DFT results

trigonal BaVSbO6 (space group No. 149), in the BaTaSbO6 lattice by DD-RSH-CAM => calculated direct band gap 4.091 eV, median optical transition energy 8.870 eV